Simulation summary

1. IrPdCuGa (110) [F-43m, #216], 4.2 Å thick layer: HISS calculated band gap Eg 0.0 eV